Calculated properties

ordered Mg0.5Zn0.5La (P4/mmm), (110)-oriented surface, 5.3 Å thick layer by HISS (remark: doubtful: it includes the strain energy of another functional's geometry) → surface energy 0.9 J/m^2
NbAu (Cmme), (100) surface, 5.4 Å film by HSE06 (remark: doubtful: it includes the strain energy of another functional's geometry) → surface energy 1.8 J/m^2
SrPd5Bi2 (Immm), (001)-oriented surface, 17.2 Å thick layer by MACE-MPA-0 (machine-learned potential) → surface energy 0.8 J/m^2
InAl3BAs5 (R3m), (11-20)-oriented surface, 3.9 Å thick layer by r2SCAN → surface energy 0.5 J/m^2
Ag2Cu3 (P4/mmm), (101)-oriented surface, 8.3 Å thick layer by WC (remark: doubtful: it includes the strain energy of another functional's geometry) → surface energy 1.6 J/m^2
RuRh3 (I4/mmm), (100)-oriented surface, 7.5 Å thick layer by PBEsol → surface energy 3.0 J/m^2
Co3Si (Cmcm), (010)-oriented surface, 11.0 Å thick layer by CHGNet 0.3.0 (machine-learned potential) → surface energy 1.5 J/m^2
Au5Ag6Zn (Immm), (001)-oriented surface, 6.0 Å thick layer by PBEsol → surface energy 1.1 J/m^2
K2OsBr6 (C2/m), (110) surface, 11.7 Å film by PBEsol → surface energy 0.1 J/m^2
CoMoP2 (P6_3/mmc), (10-10)-oriented surface, 14.2 Å thick layer by HSE12 (remark: doubtful: it includes the strain energy of another functional's geometry) → surface energy 2.3 J/m^2
Sc4N2Se3 (C2/m), (010)-oriented surface, 7.3 Å thick layer by LDA (remark: doubtful: it includes the strain energy of another functional's geometry) → surface energy 1.2 J/m^2
MgNi6In5 (C2/m), (100)-oriented surface, 6.5 Å thick layer by SevenNet-l3i5 (machine-learned potential) → surface energy 0.8 J/m^2
orthorhombic RhGe, (001)-oriented surface, 6.5 Å thick layer by r2SCAN → surface energy 1.6 J/m^2
YCuBC (P4/nmm), (100)-oriented surface, 8.9 Å thick layer by HSE06 (remark: doubtful: it includes the strain energy of another functional's geometry) → surface energy 2.0 J/m^2
Be4CdTe5 (I-4m2), (100)-oriented surface, 8.1 Å thick layer by HISS+SOC (remark: doubtful: it includes the strain energy of another functional's geometry) → surface energy 0.4 J/m^2
VW2CN2 (P-6m2), (11-20)-oriented surface, 5.7 Å thick layer by HSE06 (remark: doubtful: it includes the strain energy of another functional's geometry) → surface energy 3.5 J/m^2
SrMg2F6 (P-31m), (11-20)-oriented surface, 7.9 Å thick layer by LDA → surface energy 0.9 J/m^2
MoCo8 (I4/mmm), (001)-oriented surface, 7.0 Å thick layer by BEEF-vdW (remark: doubtful: it includes the strain energy of another functional's geometry) → surface energy 2.6 J/m^2
TaW4Mo (P2_1/m), (001)-oriented surface, 15.5 Å thick layer by MS-PBEl (remark: doubtful: it includes the strain energy of another functional's geometry) → surface energy 3.4 J/m^2
Sn2HgS3 (I4/mmm), (100)-oriented surface, 7.9 Å thick layer by PBEsol → surface energy 0.2 J/m^2
V3Cr2Ru (P4/mmm), (101)-oriented surface, 8.3 Å thick layer by HSE06 (remark: doubtful: it includes the strain energy of another functional's geometry) → surface energy 3.5 J/m^2
RuRhAlSi (F-43m), (110) surface, 10.4 Å film by HSE06 (remark: doubtful: it includes the strain energy of another functional's geometry) → surface energy 1.8 J/m^2
R-Nb2O5 (C2/m), (010)-oriented surface, 9.6 Å thick layer by PBEsol → surface energy 0.8 J/m^2
Pb2CdSn2S5 (R-3m), (11-20)-oriented surface, 4.1 Å thick layer by r2SCAN+rVV10+SOC (remark: doubtful: it includes the strain energy of another functional's geometry) → surface energy 0.2 J/m^2